Simulation summary

## Nb5 cluster on Rh(111), lowest-energy isomer identified, without surface reaction
DFT-PBEsol results
remark: the same calculation in r2SCAN+rVV10 missed its lab check; the program warned about an electronic state
binding energy per atom relative to free atoms (positive = bound): 7.42 eV

## adsorbed 6-atom Mo cluster on hydroxylated monoclinic-phase HfO2(-111) carrying 2.3 terminal and 2.3 bridging OH per nm², lowest-energy isomer identified, without surface reaction
HSE06+D3(BJ)//r²SCAN+rVV10 results
remark: the same calculation in r2SCAN+rVV10 missed its lab check; rests on an intact structure that is metastable against reacting with the surface
binding energy per atom relative to free atoms (positive = bound): 3.41 eV
splitting energy into 4-atom + 2-atom adsorbed clusters: 3.05 eV

## 4-atom Sn cluster on TiN(111) terminated by a complete F layer at the positions of the next N layer, lowest-energy isomer identified, without surface reaction
DFT-PBEsol results
remark: the same calculation in r2SCAN+rVV10 missed its lab check; the program warned about an electronic state; an idealized termination
binding energy per atom relative to free atoms (positive = bound): 2.53 eV

## a 3-atom In cluster on α-cristobalite SiO2(101) with 2.4 OSiMe3 and 2.4 OH per nm², lowest form found, unreacted with the surface
DFT-PBEsol results
remark: the same calculation in r2SCAN+rVV10 missed its lab check; may include a change of the surface itself; an atom lies within the surface
binding energy per atom relative to free atoms (positive = bound): 1.18 eV

## a 4-atom Re cluster on Si(111), with one CH3 on each top Si atom, lowest form found, unreacted with the surface
HSE06+D3(BJ)//r²SCAN+rVV10 results
remark: the same calculation in r2SCAN+rVV10 missed its lab check; may include a change of the surface itself
binding energy per atom relative to free atoms (positive = bound): 2.69 eV

## supported Mn_3 cluster on a single layer of MoTe2, lowest-energy isomer identified, without surface reaction
DFT-PBEsol results
remark: the same calculation in r2SCAN+rVV10 missed its lab check; an atom lies within the surface; rests on an intact structure that is metastable against reacting with the surface
binding energy per atom relative to free atoms (positive = bound): 2.33 eV

## Sn6 cluster on freestanding monolayer MoS2 with one in 16 top S atoms missing, lowest-energy isomer identified, without surface reaction
DFT-PBEsol results
remark: the same calculation in r2SCAN+rVV10 missed its lab check; the program warned about an electronic state
binding energy per atom relative to free atoms (positive = bound): 3.22 eV